[EAM (force field)] NiCoAl (space group F-43m): mean atomic volume = 15.3 Å³ per atom
[GW (G0W0 from PBEsol)] GaAlAs2 (space group P3m1): computed minimum direct band gap = 1.741 eV
[HSE] rock-salt silver(I) chloride: computed energy gap = 2.40 eV; vs experiment: band gap = 3.33 eV
[r²SCAN] Ga2InN3 (space group P-3m1, trigonal): mean atomic volume = 10.4 Å³ per atom